Simulation summary

When the cubic ZrIrCoZn (110) surface (F4̄3m) (t_film = 6.5 Å) is calculated with PBEsol, the density of states within about 0.2 eV of the Fermi energy is 0.786 states/eV per atom.
We ran optB88-vdW on the tetragonal LaAuCuGa₂ (110) surface (P4/nmm) (t_film = 4.3 Å) and found that its density of states within about 0.2 eV of the Fermi energy is 0.778 states/eV per atom.